Calculated properties

compound; functional; Hirshfeld charge on the Re in the first product [e]; H-Cl distance (new bond in the second product) [Å]; H-Cl Mayer bond order (new bond in the second product)
abstraction reaction ReCl5 + H → ReCl4 + HCl in the gas phase; ωB97X-D3(BJ); 0.44; 1.28; 0.99